DFT results

According to TM, AsC2GaNb4 (P-6m2) (pressure: 3 GPa) has a density of states within about 0.2 eV of the Fermi level of 0.350 states/eV per atom.
According to PET-MAD-S 1.6 (machine-learned potential), HfTi3Si4 (Pmmm) (-2% uniaxial strain along [100]) has a volume of 15.1 Å³ per atom.
According to PBEsol, La3OZn (Pm-3m) has a volume of 24.2 Å³ per atom.
At the MACE-MPA-0 (machine-learned potential) level, Ru7GeSi6 (P4/mmm) shows a volume of 12.8 Å³ per atom.
According to AM05, Al2Ta (P6_422) (remark: doubtful: it includes the strain energy of another functional's geometry) has a formation energy of -0.04 eV per atom.
According to r2SCAN, Mo3Ta4 (R3m) has a density of 14.20 g/cm³, a mean distance to the nearest neighbour of 2.742 Å, a lattice constant a of 4.578 Å, a lattice constant c of 19.55 Å and a shortest distance from Mo to another atom of 2.702 Å.
At the r2SCAN level, GePb4S2Se3 (R-3m) ((11-20)-plane biaxial strain: -0.5%) shows an energy relative to the unstrained cell of 0.458 meV/atom and a mean in-plane stress, positive in tension of -0.551 GPa.
At the MACE-MPA-0 (machine-learned potential) level, AlC3Cr2Ti2 MAX phase shows a bulk modulus of 219 GPa.
According to PET-MAD-S 1.6 (machine-learned potential), Cd5HgSSe5 (R3) has a volume of 28.4 Å³ per atom.
According to N12, CaCuO2 (Cmmm) has a density of states within about 0.2 eV of the Fermi level of 0.276 states/eV per atom.
At the r2SCAN level, Cr8Ta (I4/mmm) shows a density of 9.163 g/cm³, a mean distance to the nearest neighbour of 2.416 Å, a lattice constant a of 8.655 Å, a lattice constant c of 2.888 Å and a mean distance from the Ta site to its 8 nearest neighbours of 2.579 Å.
At the HSE06 level, Sr2AuSn (Amm2) (on the lattice of Sr2AuAl) shows a density of states within about 0.2 eV of the Fermi level of 0.637 states/eV per atom, a mean Fermi velocity of 4.117 10⁵ m/s, a shear modulus (Hill average) of 9.25 GPa, a Young's modulus (Hill average) of 25.70 GPa, a Poisson's ratio (Hill average) of 0.390 and a longitudinal speed of sound in a polycrystal of 2.846 km/s.